First-principles data

rev-vdW-DF2 predicts that Ru(CH2CHCHCH2)(ads) on O-precovered Ru(0001) with an O areal density of 11.8 × 10^14 cm⁻² (supercell area of 1.02 nm²) has a d_min(Ru_ads-Ru_surf) of 2.50 Å, a longest ruthenium-carbon bond length in the adsorbate of 2.19 Å and a maximum C-C bond length within the adsorbate of 1.43 Å.